DFT results

* TiSi2 [Fddd], randomly placed Zr atoms on Ti sites, 11.9 per 100 lattice sites, or 36% of the Ti sites: LDA on PBEsol geometries density of states at the Fermi level 0.38 states/(eV atom)
* Al [Fm-3m], randomly placed W atoms on Al sites, 5.8 per 100 lattice sites: PBEsol density of states at the Fermi level 0.41 states/(eV atom)